We ran a collision-limit estimate on ωB97M(2)//PBE0-D3(BJ) with Lindemann falloff on the gas-phase reaction MoF6 → MoF5 + F (remark: not checked against measurements) and found that its log10 of the upper limit to the rate constant in s⁻¹ at 300 °C in 100 Pa of N2 is -14.5.

When the gas-phase reaction AlHCl2 → AlHCl + Cl is calculated with a collision-limit estimate on ωB97M(2)//PBE0-D3(BJ) with Lindemann falloff (remark: not checked against measurements), the log10 of the upper limit to the rate constant in s⁻¹ at 300 °C in 100 Pa of N2 is -31.4.

We ran a collision-limit estimate on r2SCAN-D4//PBE0-D3(BJ) with Lindemann falloff on the gas-phase reaction AlF3 → AlF2 + F (remark: not checked against measurements) and found that its log10 of the upper limit to the rate constant in s⁻¹ at 300 °C in 100 Pa of N2 is -43.1.

We ran a collision-limit estimate on PBE0-D3(BJ) with Lindemann falloff on the gas-phase reaction Al(CH3CH(CH2)CH3)2(Me-amd) → Al(CH3CH(CH2)CH3)(Me-amd)(CH2) + CH3CHCH3 (Me-amd: N,N'-dimethylacetamidinate) (remark: not checked against measurements) and found that its log10 of the upper limit to the rate constant in s⁻¹ at 300 °C in 100 Pa of N2 is -8.3.